Sc$_2$YN$_3$ (Immm, No. 71) by r2SCAN -> ω$_{max}$ 665 cm-1, zone-center wavenumber ν$_{LO}$ of the highest longitudinal mode 631 cm-1, average phonon frequency 341 cm-1, Debye temperature θ$_D$ from the average phonon frequency 655 K, largest gap in the vibrational density of states (VDOS) 0 cm-1, vibrational energy at 0 K 63.5 meV atom⁻¹
AlSiSe$_3$ (P$\bar{3}$1m, No. 162) by r2SCAN+rVV10 -> ω$_{max}$ 577 cm-1, average phonon frequency 215 cm-1, Debye temperature θ$_D$ from the average phonon frequency 413 K, largest gap in the vibrational density of states (VDOS) 116 cm-1, vibrational energy at 0 K 40.1 meV atom⁻¹, mass-specific isochoric heat capacity at 298 K 0.382 kJ/(kg K)
Pt$_2$PdCoO$_6$ (Cmmm, No. 65) by r2SCAN+U -> ω$_{max}$ 753 cm-1, zone-center wavenumber ν$_{LO}$ of the highest longitudinal mode 730 cm-1, average phonon frequency 397 cm-1, Debye temperature θ$_D$ from the average phonon frequency 762 K, largest gap in the vibrational density of states (VDOS) 0 cm-1, vibrational energy at 0 K 73.8 meV atom⁻¹
MnLaBaSe$_4$ (Cmcm, No. 63) by r2SCAN+rVV10 (remark: has imaginary modes; may be too low, without LO-TO splitting) -> ω$_{max}$ 290 cm-1
ordered TiGe$_{0.5}$Si$_{1.5}$ (C222$_1$, No. 20) by r2SCAN -> ω$_{max}$ 418 cm-1, average phonon frequency 255 cm-1, Debye temperature θ$_D$ from the average phonon frequency 488 K, largest gap in the vibrational density of states (VDOS) 0 cm-1, vibrational energy at 0 K 47.4 meV atom⁻¹, mass-specific isochoric heat capacity at 298 K 0.519 kJ/(kg K)
Sm$_3$Li$_4$Ge$_4$ (Immm, No. 71) by r2SCAN -> ω$_{max}$ 467 cm-1, average phonon frequency 215 cm-1, Debye temperature θ$_D$ from the average phonon frequency 413 K, largest gap in the vibrational density of states (VDOS) 69 cm-1, vibrational energy at 0 K 40.0 meV atom⁻¹, mass-specific isochoric heat capacity at 298 K 0.318 kJ/(kg K)
NbGaBa$_2$O$_6$ (Fm$\bar{3}$m, No. 225) by r2SCAN -> ω$_{max}$ 769 cm-1, average phonon frequency 309 cm-1, Debye temperature θ$_D$ from the average phonon frequency 592 K, largest gap in the vibrational density of states (VDOS) 125 cm-1, vibrational energy at 0 K 57.4 meV atom⁻¹, mass-specific isochoric heat capacity at 298 K 0.381 kJ/(kg K)
Al$_3$Mn$_2$ (P4$_1$32, No. 213) by r2SCAN -> ω$_{max}$ 374 cm-1, average phonon frequency 237 cm-1, Debye temperature θ$_D$ from the average phonon frequency 455 K, largest gap in the vibrational density of states (VDOS) 0 cm-1, vibrational energy at 0 K 44.1 meV atom⁻¹, mass-specific isochoric heat capacity at 298 K 0.582 kJ/(kg K)
Al$_2$MgTe$_4$ (I$\bar{4}$2m, No. 121) by r2SCAN+rVV10 -> ω$_{max}$ 372 cm-1, zone-center wavenumber ν$_{LO}$ of the highest longitudinal mode 372 cm-1, average phonon frequency 169 cm-1, Debye temperature θ$_D$ from the average phonon frequency 324 K, largest gap in the vibrational density of states (VDOS) 98 cm-1, vibrational energy at 0 K 31.4 meV atom⁻¹
La$_4$Ba$_3$O$_9$ (R3, No. 146) by r2SCAN -> ω$_{max}$ 596 cm-1, average phonon frequency 213 cm-1, Debye temperature θ$_D$ from the average phonon frequency 408 K, largest gap in the vibrational density of states (VDOS) 11 cm-1, vibrational energy at 0 K 39.6 meV atom⁻¹, mass-specific isochoric heat capacity at 298 K 0.321 kJ/(kg K)
CuBi$_2$F$_{12}$ (P$\bar{1}$, No. 2) by r2SCAN+rVV10 -> ω$_{max}$ 613 cm-1, zone-center wavenumber ν$_{LO}$ of the highest longitudinal mode 613 cm-1, average phonon frequency 267 cm-1, Debye temperature θ$_D$ from the average phonon frequency 513 K, largest gap in the vibrational density of states (VDOS) 43 cm-1, vibrational energy at 0 K 49.7 meV atom⁻¹
UNa$_2$Br$_6$ (P$\bar{3}$m1, No. 164) by r2SCAN+U -> ω$_{max}$ 211 cm-1, zone-center wavenumber ν$_{LO}$ of the highest longitudinal mode 211 cm-1, average phonon frequency 100 cm-1, Debye temperature θ$_D$ from the average phonon frequency 193 K, largest gap in the vibrational density of states (VDOS) 32 cm-1, vibrational energy at 0 K 18.7 meV atom⁻¹
In$_2$FeSe$_4$ (I$\bar{4}$2m, No. 121) by r2SCAN+rVV10 -> ω$_{max}$ 244 cm-1, zone-center wavenumber ν$_{LO}$ of the highest longitudinal mode 244 cm-1, average phonon frequency 142 cm-1, Debye temperature θ$_D$ from the average phonon frequency 273 K, largest gap in the vibrational density of states (VDOS) 15 cm-1, vibrational energy at 0 K 26.4 meV atom⁻¹
ZnSr$_2$P$_2$ (Cmc2$_1$, No. 36) by r2SCAN+rVV10 -> ω$_{max}$ 316 cm-1, zone-center wavenumber ν$_{LO}$ of the highest longitudinal mode 316 cm-1, average phonon frequency 167 cm-1, Debye temperature θ$_D$ from the average phonon frequency 321 K, largest gap in the vibrational density of states (VDOS) 9 cm-1, vibrational energy at 0 K 31.1 meV atom⁻¹
BiAgK$_2$ (Cmcm, No. 63) by r2SCAN+rVV10 -> ω$_{max}$ 175 cm-1, zone-center wavenumber ν$_{LO}$ of the highest longitudinal mode 175 cm-1, average phonon frequency 85 cm-1, Debye temperature θ$_D$ from the average phonon frequency 164 K, largest gap in the vibrational density of states (VDOS) 0 cm-1, vibrational energy at 0 K 15.9 meV atom⁻¹
AgYBaTe$_3$ (Cmcm, No. 63) by r2SCAN+rVV10 -> ω$_{max}$ 180 cm-1, zone-center wavenumber ν$_{LO}$ of the highest longitudinal mode 180 cm-1, average phonon frequency 96 cm-1, Debye temperature θ$_D$ from the average phonon frequency 185 K, largest gap in the vibrational density of states (VDOS) 0 cm-1, vibrational energy at 0 K 17.9 meV atom⁻¹